{"formula": "wurtzite AlN", "case": "Si–Y defect pair (Si(Al)–Y(Al)), charge 0, spin 1/2, about C1 symmetry, nucleus: Al with 4 N at 1.88 to 1.90 Å, 3.12 Å from the atom with the most spin", "xc": "DD-PBE0 on HSE06 geometries", "quadrupole coupling eQVzz/h of ²⁷Al [MHz]": -2.25, "net spin on the atom (in its Voronoi cell) [electrons]": 0.018}